{"compound": "Sn₂Sb₂Te₅", "space_group": "No. 160", "method": "rev-vdW-DF2", "V/N [A^3/atom]": 33}